First-principles data

triclinic Hg7ZnAsTe7 [P1, no. 1], close pair | HSE06 | calculated energy gap between occupied and unoccupied states 0.000 eV
orthorhombic Ca5MgZn2 [Fmmm, no. 69] | PBEsol | average DOS within approximately ±0.4 eV of the Fermi level 0.976 states/eV per atom
Pd3Te2 [Cmcm], Cd substituting for Pd (9-fold site), 5.56% Cd | r²SCAN | average DOS within approximately ±0.4 eV of the Fermi level 0.496 states/eV per atom
WTe2 (tungsten(IV) telluride), two-dimensional (2D) nanosheet | HSE06 | calculated max. energy gap near EF 1.508 eV | calculated energy gap between occupied and unoccupied states 1.508 eV
trigonal TaW3S7Te [P3m1, no. 156] | r²SCAN | average DOS within approximately ±0.4 eV of the Fermi level 0.204 states/eV per atom
tetragonal NiGe4(101) surface [P4/nbm, no. 125], 5.7 Å film | PBEsol | average DOS within approximately ±0.2 eV of the Fermi level 0.415 states/eV per atom
monoclinic SrYF5 [C2/m, no. 12] | PBEsol | average volume per atom 19.5 Å^3/atom
In2Ga4Te5Se [Cm], sheet, 1 layer | LDA | electron effective mass m* 0.23 m_e
monoclinic TaSe3 (tantalum triselenide) [P21/m, no. 11], Pt_Ta center (site 2 of 2), 1 in 8 | r2SCAN+rVV10 | average DOS within approximately ±0.4 eV of the Fermi level 0.274 states/eV per atom
tetragonal Hf2PtSi2 [P4/mbm, no. 127] | PET-OMat-S (machine-learned potential) | average volume per atom 16.5 Å^3/atom
A15 Ta3Pt | PBEsol | average DOS within approximately ±0.4 eV of the Fermi level 0.993 states/eV per atom
Mg3Sc2SiO8 [Cm], neutral Mg-on-Sc antisite (site 1 of 2), 28-atom cell, from the pure elements | r²SCAN | defect formation enthalpy ΔHf 5.24 eV
monoclinic Hf3S2Se2Te2 [C2, no. 5], two-dimensional (2D) nanosheet, 2 layers | LDA | EA 5.26 eV
trigonal Sn3SiO8 [P3, no. 143] | PBEsol | average volume per atom 21.4 Å^3/atom
rhombohedral As2SSe2 [R-3m, no. 166], two-dimensional (2D) nanosheet, 1 layer | TM (remark: doubtful: it includes the strain energy of another functional's geometry) | formation energy -0.10 eV/atom
B2 IrAl [Pm-3m], Pt substituting for Al, 1 in 16 | MACE-MPA-0 (machine-learned potential) | energy of substitution 2.86 eV
tetragonal TaNb4Mn5(101) surface [P4/mmm, no. 123], 11.9 Å film | MACE-MPA-0 (machine-learned potential) | specific surface energy 2.63 J/m²
orthorhombic V4MoCr3 [Pmmm, no. 47], Fe_Cr center (14-fold site), 1 in 12 | r²SCAN | lattice parameter a 2.943 angstrom | lattice parameter b 4.171 angstrom | cell parameter along the c axis 8.257 angstrom | average of the 14 shortest interatomic distances from the doping site 2.706 angstrom | volume change per atom -0.396 %
CoNi6Ge4 [P3m1] | r²SCAN | average DOS within approximately ±0.4 eV of the Fermi level 0.545 states/eV per atom
tetragonal Ti2MoRu [P4/mmm, no. 123], V_Ru (q = 0) center, 32-atom cell, from the pure elements | PET-OMat-S (machine-learned potential) | defect formation enthalpy ΔHf 3.11 eV
rhombohedral MgAlInSnO6 [R3, no. 146] | MACE-MPA-0 (machine-learned potential) | C44 72.21 GPa | maximum zone-centre vibrational frequency of the computational cell 646.0 cm⁻¹ | alloy formation enthalpy from the R3 parent compounds MgIn2SnO6 and MgAl2SnO6 8.593 meV/atom | VRH Poisson's ratio 0.292 | polycrystalline longitudinal sound velocity 7.027 km/s | shear sound speed (polycrystalline) 3.808 km/s
FrK2CrO4 [I-42m], (100) surface, 12.7 Å film | PBEsol | magnetization M 0.12 μB/atom
ScSbSeTe2, As_Se center in a sheet, 1 in 4 | PBEsol (remark: doubtful) | E_vac − EF 5.09 eV
tetragonal Hf3Ge2 [P4/mbm, no. 127], Co_Hf center (6-fold site), 16.7% Co | LDA | average DOS within approximately ±0.4 eV of the Fermi level 0.648 states/eV per atom